- InTl₂NaF₆ (Fm-3m, #225): r2SCAN compression modulus 48 GPa
- Li₂₅Na₈F₃₃ (P-1, #2): r²SCAN+rVV10 compression modulus 39 GPa
- V₃Ti₃BP₂ (P-62m, #189): r2SCAN compression modulus 188 GPa
- ReP₂ (Pnnm, #58), spin-restricted: PBE compression modulus 191 GPa